DFT results

At the AM05 level, the (0 1 0) facet of Au3InSbBi (#11) (t_film = 4.1 Å) (remark: doubtful: it includes the strain energy of another functional's geometry) shows a surface energy of 0.60 J/m2.